Computed values

At the DFT-r2SCAN level, P replacing Ru at the coincidence interface between RuAl(110) and Ti(0001) (solute coverage 1 atom per 1.26 nm², 10:18 coincidence cell, 5.3° rotation, Ti strained -2.2% and -4.2%) (remark: not checked against measurements; an idealized interface, with no sites tried inside the Ti; the conductor would break within itself first) shows a surface segregation energy (bulk RuAl substitutional site → Ti fracture face, negative if segregation is favored) of -2.50 eV.